Computed values

With HSE06, we obtain for Ba3B2Ti3O12 in P-62m, no. 189 ((0001) biaxial strain, ε = -0.8%) a theoretical bandgap energy of 3.7 eV.
Calculations on ZnGaAlS2O2 in C2, no. 5 (+2% biaxial (001) strain at constant perpendicular cell length) with B1WC yield a theoretical bandgap energy of 2.5 eV.